{"formula": "CaMg2Br6", "case": "sheet", "xc": "DFT-r2SCAN", "ionization potential (IP) [eV]": 7.8}